DFT results

At the optPBE-vdW level, WAs2 in C2/m shows a density of electronic states g(E) within roughly 0.4 eV on either side of the Fermi level of 0.409 states/eV per atom.
According to HSE06+D3(BJ), a substitutional Lu impurity at the Hf site (Lu_Hf) (site 4 of 4) in Hf4ZrS2Se8 in P3m1 (1-in-12 replacement) (remark: doubtful: the k-mesh, or the interpolation on it, may be too coarse) has a theoretical widest gap in the density of states around EF of 0.578 eV.
At the optPBE-vdW level, YScCS in P63mc (remark: doubtful: it includes the strain energy of another functional's geometry) shows a heat of formation of -1.46 eV per atom.
According to DFT (LDA), I substituting for Te (site 1 of 3) in WMoSTe3 in Cm (1 in 12) (remark: doubtful) has a total magnetization of the cell of 0.041 μB and a highest spin moment of any atom of 0.015 μB.